## ordered Cd0.8Hg0.2Se0.4Te0.6 in Imm2, no. 44
r2SCAN+rVV10 results
enthalpy of formation: -0.51 eV/atom